| Crystal | Symmetry | System | Functional | Distance from the Zn atom to its nearest neighbour, As (charge +2) [Å] |
|---|---|---|---|---|
| luzonite Ga3AlAs4 | P-43m | zinc interstitial (Zn_i), alloy with ordered site occupancies | DD-RSH-CAM | 2.49 |